Calculated properties

compound, symmetry, system, method, work function φ [eV]
tetragonal ZrCuGe2 (zirconium copper germanide), P4/nmm, "(100) facet, ZrCuGe2 termination above ZrCuGe2", DFT (r2SCAN), 4.4
hexagonal Hf5Si3 (hafnium silicide), P63/mcm, "(0001) facet, 2 Hf termination above Hf3Si3", DFT (r2SCAN), 3.0
tetragonal EuCo2As2 (europium cobalt arsenide), I4/mmm, "(101) facet, half a plane of Eu termination above Co", DFT (r2SCAN), 3.0
DyAgPb, P63mc, "(10-12) surface, ending in Pb over Dy2Ag", DFT (r2SCAN), 4.0